Simulation summary

orthorhombic hafnium nickel silicide (HfNiSi2) in Pmm2; PBEsol; first-shell Si bond distance (max.): 3.018 Å
Sn2Pb3Si3 in Pm, -1.6% biaxial strain in the (001) plane; PBE; first-shell Si bond distance (max.): 2.770 Å; strain along the (001) plane normal: 1.598 %
orthorhombic Ge7Si in Pmm2, +1.5% biaxial strain in the (100) plane; PBEsol; first-shell Si bond distance (max.): 2.438 Å; strain along the (100) plane normal: -0.638 %
orthorhombic MgSiO3 perovskite, -0.75% uniaxial strain along [100]; PBEsol; first-shell Si bond distance (max.): 1.810 Å; average lateral strain: 0.177 %
orthorhombic SiGe in Pmma, at 1.5 GPa; PBEsol; first-shell Si bond distance (max.): 2.393 Å; dilatation ΔV/V: -1.741 %
monoclinic Ge2SiC in Cm, +4.5% uniaxial strain along [001]; r2SCAN; first-shell Si bond distance (max.): 2.508 Å; average lateral strain: -1.100 %
monoclinic GeSi2 in C2/m, +1.5% uniaxial strain along [100]; PBE; first-shell Si bond distance (max.): 2.450 Å; average lateral strain: -0.313 %
monoclinic Sn4Si4C5Ge3 in Pm, -1.5% biaxial strain in the (100) plane; r2SCAN; first-shell Si bond distance (max.): 2.020 Å; strain along the (100) plane normal: 0.922 %
orthorhombic tantalum niobium silicide (Ta2NbSi6) in C222, -2% biaxial strain in the (001) plane; r2SCAN; first-shell Si bond distance (max.): 2.778 Å; strain along the (001) plane normal: 0.730 %
GeSi9 in Cm, at 1.5 GPa; PBEsol; first-shell Si bond distance (max.): 2.392 Å; dilatation ΔV/V: -1.573 %
TiSi2O6 in C222, +2% uniaxial strain along [100]; PBEsol; first-shell Si bond distance (max.): 1.628 Å; average lateral strain: -0.690 %
monoclinic Sn3GeSi2N8 in Pm, +1.6% biaxial strain in the (010) plane; PBE; first-shell Si bond distance (max.): 1.846 Å; strain along the (010) plane normal: -0.696 %